Calculated properties

According to GGA-PBEsol, Sb_4 on Ru(0001) with 1 ML of H in fcc hollows (lowest-energy structure found, unreacted with the surface) (remark: the same calculation in r2SCAN+rVV10 missed its lab check) has a cohesive energy per atom of the adsorbed cluster, including its bonding to the surface, vs. free atoms (positive = bound) of 3.62 eV and a dissociation energy into adsorbed 2-atom and 2-atom clusters of -0.33 eV.
At the rev-vdW-DF2 level, a 4-atom Nb cluster on hydroxylated monoclinic HfO2(-111), with 2.3 terminal OH and 2.3 bridging OH per nm² (lowest form found, unreacted with the surface) (remark: the same calculation in r2SCAN+rVV10 missed its lab check; rests on an intact structure that is metastable against reacting with the surface; the program warned about an electronic state) shows a cohesive energy per atom of the adsorbed cluster, including its bonding to the surface, vs. free atoms (positive = bound) of 5.01 eV.